When the etch step *InF3 + *O + HF(g) + HF(g) → *InF3-F + *O-H + HF(g) (HF splitting its H-F bond over InF3 and O, with a second HF as the proton's relay) on fluorinated bixbyite In2O3(111), with 10.1 F per nm² (at a site with one In that starts bonded to O at 2.09, O at 2.17, O at 2.29, F at 2.11, F at 2.16 and F at 2.24 Å, 1.78 nm² cell) is calculated with r2SCAN+rVV10 (remark: the surface has many forms, and lower ones may exist), the ΔE_ZPE (coadsorption of both molecules, before reaction) is 0.12 eV.
We ran r2SCAN+rVV10 on the etch step (*Si)(*SiH)SiF2 + HF(g) + HF(g) → (*Si)SiF3 + *SiH2 + HF(g) (HF breaking the Si-Si chain bond, with a second HF as the proton's relay; once the site has reacted with 1 HF) on (110) surface of silicon with every outermost atom terminated by a single hydrogen atom (cell area 1.25 nm²) and found that its ΔE_ZPE (coadsorption of both molecules, before reaction) is 0.15 eV.